Crystal & Symmetry & System & Method & Remark & Result \\
\hline
tetragonal Bi4Cd2SiSn & I-42m, #121 & - & MACE-MPA-0 (machine-learned potential) & - & minimum optical phonon frequency ω_min at the Γ point (imaginary modes negative) 11.58 cm-1 \\
monoclinic Au4Ba2InMgZn4 & C2/m, #12 & - & PET-OMat-S (machine-learned potential) & - & minimum optical phonon frequency ω_min at the Γ point (imaginary modes negative) 40.49 cm-1 \\
hexagonal Ag3Ti & P63/mmc, #194 & (0001)-plane biaxial strain: +2%, cell clamped out of plane & DFT-PBEsol & without LO-TO splitting & maximum zone-center phonon frequency (no LO-TO splitting) 197 cm-1 \\
tetragonal AgBaGa3 & I4mm, #107 & - & MS1 & - & density of states within about 0.2 eV of the Fermi energy 0.412 states/eV per atom \\
cubic NNb & Pm-3m, #221 & - & DFT-HSE06 & without LO-TO splitting & maximum zone-center phonon frequency (no LO-TO splitting) 534 cm-1 \\
orthorhombic CoIrSi2 & Pmn21, #31 & - & DFT-PBEsol & without LO-TO splitting & maximum zone-center phonon frequency (no LO-TO splitting) 509 cm-1 \\
tetragonal AgCuPt & P4/nmm, #129 & - & MACE-MPA-0 (machine-learned potential) & - & C44 64.65 GPa; Hill-averaged Poisson ratio 0.353; polycrystalline longitudinal elastic wave velocity v_l 3.800 km/s; transverse acoustic velocity v_T in polycrystalline form 1.813 km/s; Debye temperature Θ_D from the average sound velocity 245.4 K \\
hexagonal AlCuLa & P-62m, #189 & - & DFT-PBEsol & - & bulk elastic modulus 73 GPa \\